HfIr3Al2 (P4/mmm) by r2SCAN meta-GGA → states at the Fermi level per eV per atom of its element (Hf 5d) 0.42, states at the Fermi level per eV per atom of its element (Ir 5d) 0.20, states at the Fermi level per eV per atom of its element (Al 3p) 0.092
CaIn4Bi2 intermetallic (#14) by r2SCAN+rVV10 → states at the Fermi level per eV per atom of its element (Ca 3d) 0.21, states at the Fermi level per eV per atom of its element (In 5s) 0.11, states at the Fermi level per eV per atom of its element (In 5p) 0.25, states at the Fermi level per eV per atom of its element (Bi 6s) 0.025, states at the Fermi level per eV per atom of its element (Bi 6p) 0.29
iron zinc silicide Fe9ZnSi2 (#139) by r2SCAN meta-GGA → states at the Fermi level per eV per atom of its element (Fe 3d) 0.61, states at the Fermi level per eV per atom of its element (Zn 3d) 0.014, states at the Fermi level per eV per atom of its element (Si 3p) 0.23
NpPd5Al2 intermetallic (#139) by r2SCAN meta-GGA → states at the Fermi level per eV per atom of its element (Np 6d) 0.25, states at the Fermi level per eV per atom of its element (Np 5f) 0.47, states at the Fermi level per eV per atom of its element (Pd 4d) 0.14, states at the Fermi level per eV per atom of its element (Al 3p) 0.27
zirconium vanadium boride ZrV4B2 (#65) by r2SCAN meta-GGA → states at the Fermi level per eV per atom of its element (Zr 4d) 0.26, states at the Fermi level per eV per atom of its element (V 3d) 0.73, states at the Fermi level per eV per atom of its element (B 2p) 0.078
BaSr2Ga4 (Immm) by r2SCAN meta-GGA → states at the Fermi level per eV per atom of its element (Ba 5d) 0.67, states at the Fermi level per eV per atom of its element (Sr 4d) 0.57, states at the Fermi level per eV per atom of its element (Ga 4s) 0.008, states at the Fermi level per eV per atom of its element (Ga 4p) 0.78
Ba3Ni3Ga8 (Immm) by r2SCAN meta-GGA → states at the Fermi level per eV per atom of its element (Ba 5d) 0.32, states at the Fermi level per eV per atom of its element (Ni 3d) 0.40, states at the Fermi level per eV per atom of its element (Ga 4s) 0.037, states at the Fermi level per eV per atom of its element (Ga 4p) 0.26
Na3Pu3SnS8 (R-3m) by r2SCAN meta-GGA → states at the Fermi level per eV per atom of its element (Pu 6d) 0.040, states at the Fermi level per eV per atom of its element (Pu 5f) 1.27, states at the Fermi level per eV per atom of its element (Sn 5s) 0.086, states at the Fermi level per eV per atom of its element (Sn 5p) 0.004, states at the Fermi level per eV per atom of its element (S 3p) 0.022
barium platinum tin germanide Ba2Pt3Sn4Ge (#115) by r2SCAN meta-GGA → states at the Fermi level per eV per atom of its element (Ba 5d) 0.47, states at the Fermi level per eV per atom of its element (Pt 5d) 0.23, states at the Fermi level per eV per atom of its element (Sn 5s) 0.055, states at the Fermi level per eV per atom of its element (Sn 5p) 0.43, states at the Fermi level per eV per atom of its element (Ge 4s) 0.047, states at the Fermi level per eV per atom of its element (Ge 4p) 0.28
HfTi5In2 intermetallic (#139) by r2SCAN meta-GGA → states at the Fermi level per eV per atom of its element (Hf 5d) 0.72, states at the Fermi level per eV per atom of its element (Ti 3d) 0.86, states at the Fermi level per eV per atom of its element (In 5s) 0.012, states at the Fermi level per eV per atom of its element (In 5p) 0.21
Pt7InSn2Bi2 intermetallic (#139) by r2SCAN meta-GGA → states at the Fermi level per eV per atom of its element (Pt 5d) 0.38, states at the Fermi level per eV per atom of its element (In 5s) 0.21, states at the Fermi level per eV per atom of its element (In 5p) 0.20, states at the Fermi level per eV per atom of its element (Sn 5s) 0.062, states at the Fermi level per eV per atom of its element (Sn 5p) 0.46, states at the Fermi level per eV per atom of its element (Bi 6s) 0.053
Mg5PdZn2 (I4/mcm) by r2SCAN meta-GGA → states at the Fermi level per eV per atom of its element (Pd 4d) 0.097, states at the Fermi level per eV per atom of its element (Zn 3d) 0.005
Ti2Ta2In (I4/mmm) by r2SCAN meta-GGA → states at the Fermi level per eV per atom of its element (Ti 3d) 1.15, states at the Fermi level per eV per atom of its element (Ta 5d) 0.71, states at the Fermi level per eV per atom of its element (In 5s) 0.017, states at the Fermi level per eV per atom of its element (In 5p) 0.34
Mg4Au3 (R-3m) by r2SCAN meta-GGA → states at the Fermi level per eV per atom of its element (Au 5d) 0.034
Ca2MgAg5 intermetallic (#139) by r2SCAN meta-GGA → states at the Fermi level per eV per atom of its element (Ca 3d) 0.43, states at the Fermi level per eV per atom of its element (Ag 4d) 0.027
Ti2Pd9Pt intermetallic (#123) by r2SCAN meta-GGA → states at the Fermi level per eV per atom of its element (Ti 3d) 0.63, states at the Fermi level per eV per atom of its element (Pd 4d) 0.52, states at the Fermi level per eV per atom of its element (Pt 5d) 1.21
nickel platinum silicide Ni2PtSi (#123) by r2SCAN meta-GGA → states at the Fermi level per eV per atom of its element (Ni 3d) 0.54, states at the Fermi level per eV per atom of its element (Pt 5d) 0.27, states at the Fermi level per eV per atom of its element (Si 3p) 0.087
beta-LiAl by r2SCAN meta-GGA → states at the Fermi level per eV per atom of its element (Al 3p) 0.13
CaIn4 (C2/m) by r2SCAN meta-GGA → states at the Fermi level per eV per atom of its element (Ca 3d) 0.22, states at the Fermi level per eV per atom of its element (In 5s) 0.075, states at the Fermi level per eV per atom of its element (In 5p) 0.19
Ca2LaBiN (P4/mmm) by r2SCAN+rVV10 → states at the Fermi level per eV per atom of its element (Ca 3d) 0.44, states at the Fermi level per eV per atom of its element (La 5d) 1.03, states at the Fermi level per eV per atom of its element (La 4f) 0.077, states at the Fermi level per eV per atom of its element (Bi 6s) 0.019, states at the Fermi level per eV per atom of its element (Bi 6p) 0.052, states at the Fermi level per eV per atom of its element (N 2p) 0.026
CaLaPt2P2 (P-3m1) by r2SCAN meta-GGA → states at the Fermi level per eV per atom of its element (Ca 3d) 0.090, states at the Fermi level per eV per atom of its element (La 5d) 0.15, states at the Fermi level per eV per atom of its element (La 4f) 0.040, states at the Fermi level per eV per atom of its element (Pt 5d) 0.16, states at the Fermi level per eV per atom of its element (P 3p) 0.19
cobalt tin antimonide Co3Sn5Sb (#10) by r2SCAN meta-GGA → states at the Fermi level per eV per atom of its element (Co 3d) 0.77, states at the Fermi level per eV per atom of its element (Sn 5s) 0.034, states at the Fermi level per eV per atom of its element (Sn 5p) 0.23, states at the Fermi level per eV per atom of its element (Sb 5s) 0.039, states at the Fermi level per eV per atom of its element (Sb 5p) 0.30
platinum silicide Pt3Si (#140) by r2SCAN meta-GGA → states at the Fermi level per eV per atom of its element (Pt 5d) 0.20, states at the Fermi level per eV per atom of its element (Si 3p) 0.071
1T-TaSe2 by r2SCAN+rVV10 → states at the Fermi level per eV per atom of its element (Ta 5d) 1.14, states at the Fermi level per eV per atom of its element (Se 4p) 0.19